When Ga2LiAsSe2 (No. 119) (light: 520, lifetime: 1, gap: HSE06, bands: semilocal) is calculated with HSE06, with r2SCAN's spin-orbit correction, the computed bandgap of the PV cell absorber is 1.70 eV.
We ran r2SCAN meta-GGA on the Pt-Cu compound Pt13Cu19 (No. 225) and found that its shear elastic modulus is 47 GPa and its modulus of elasticity is 132 GPa.